Computed values

Sn solute atom at the [001] symmetric tilt Σ5 (310) grain boundary in face-centred cubic Rh, one impurity atom per 0.91 nm²; PBEsol (remark: the same calculation in r2SCAN missed its lab check); segregation energy from a substitutional site in bulk Rh (negative if bound) (most stable site): -0.64 eV